First-principles data

With vdW-DF-C09, we obtain for α-MoO3 (space group Pnma) a ΔH_f of -2.06 eV/atom. As measured, MoO3 (Pnma) has a formation enthalpy of -180.3 kcal/mol, or -1.955 eV/atom (orthorhombic MoO3 type, 298 K).
With PBE, we obtain for In2Ga2Sb3P (space group R3m) a density ρ of 5.178 g/cm^3, an average distance from each atom to its closest neighbor of 2.627 angstrom, a unit-cell parameter a of 4.432 angstrom, a unit cell dimension c of 43.28 angstrom, a mean bond length at the P site for 4-fold coordination of 2.596 angstrom and a mean bond length at the Sb site for 4-fold coordination of 2.753 angstrom.
Calculations on Ge4SnSiN8 (space group I-4) with PBE yield an energy of mixing ΔE_mix (reference states: Ge2SiN4 and Ge2SnN4, both in space group I-42d) of 46.55 meV atom⁻¹.
With r2SCAN, we obtain for the v_B^0 defect (site 1 of 2) in MgHfB4 (space group Pmmm) (24-atom supercell) a density of electronic states g(E) within roughly 0.4 eV on either side of the Fermi level of 0.217 states/eV per atom.